Simulation summary

Q: What does LDA give for the ordered Hf0.5Ti0.5O2(100) surface (space group I-4m2) (7.8 Å film) (remark: doubtful: it includes the strain energy of another functional's geometry)?
A: The surface energy is 0.93 J/m2.

Task: estimate the r2SCAN+rVV10 result for the (110) surface of GeSiO4 (space group I41md) (6.5 Å film).
Answer: surface energy 1.46 J/m2

Task: estimate the PBEsol result for the NiPtGe2(010) surface (space group P21/m) (5.4 Å film).
Answer: surface energy 1.52 J/m2

Task: estimate the LDA result for the tetragonal KHF2(100) surface (11.2 Å film) (remark: doubtful: it includes the strain energy of another functional's geometry).
Answer: surface energy 0.37 J/m2

Task: estimate the PET-OMat-S (machine-learned potential) result for the (110) surface of rock-salt MnO (space group Fm-3m) (9.4 Å film) (remark: not the ground state).
Answer: surface energy 1.35 J/m2

Q: What does PBE give for the Si2CGe(11-20) surface (space group R3m) (7.1 Å film)?
A: The surface energy is 1.10 J/m2.

Task: estimate the PBEsol result for the CoRuSi2(100) surface (space group P21) (9.1 Å film).
Answer: surface energy 2.69 J/m2

Q: What does PBE give for the GeSe2(100) surface (space group Fdd2) (9.8 Å film)?
A: The surface energy is 0.25 J/m2.

Q: What does PBE give for the corundum-type In2O3(0001) surface (9.7 Å film)?
A: The surface energy is 1.05 J/m2.

Q: What does PBE give for the (11-20) surface of PbFCl (space group P63/mmc) (4.3 Å film)?
A: The surface energy is 0.14 J/m2.

Task: estimate the PBEsol result for the ferroelectric NaNO2(110) surface (15.2 Å film) (remark: doubtful: it includes the strain energy of another functional's geometry).
Answer: surface energy 0.11 J/m2

Task: estimate the PET-OMat-S (machine-learned potential) result for the (11-20) surface of In5NP2As2 (space group R3m) (4.2 Å film).
Answer: surface energy 0.33 J/m2